At the PET-OMat-S (machine-learned potential) level, the Ag$_3$LiO$_6$Ru$_2$ (010) surface [#12] (t$_{film}$ = 13.3 Å) shows an E$_{surf}$ of 0.99 J/m2.